Calculated properties

- L10 FePt, copper on the iron site (Cu_{Fe}), 1 in every 16 substituted: PBEsol substitution energy E_sub 0.21 eV